Calculated properties

Na₂BaGeTe₄ [I4̄2m] was studied in DFT-PBEsol, where its ΔE_f equals -0.80 eV/atom.
KInMo₃O₈ [P6₃mc] was studied in DFT-r2SCAN, where its ΔE_f equals -1.86 eV/atom.
Within DFT-r2SCAN, TaNi13Pd2Al4 [P42/m] is found to have a ΔE_f of -0.41 eV/atom.
Within r2SCAN+rVV10, Ta₅Se₂ [P4/mnc] is found to have a ΔE_f of -0.45 eV/atom.